a-InGaZnO₄ (low density, 5.53 g/cc), Ga atom (with a share of the trapped electrons; neighbours O at 1.86, 1.91 and 1.91 Å; nearest metal Zn at 2.49 Å; 1.87 Å from the defect) at an O vacancy (charge 0; the missing O was bonded to 1 Ga and 2 Zn; nearest metals Zn at 1.7 Å, Ga at 1.9 Å, Zn at 2.5 Å, Zn at 3.3 Å and Ga at 3.8 Å) by LAK ΔSCF on r²SCAN geometries (remark: not checked against measurements; a learned potential made the glass; it may ionize in a larger cell) => core-electron binding energy shift ΔCEBE of Ga 2p from the Ga mean in the defect-free film -1.27 eV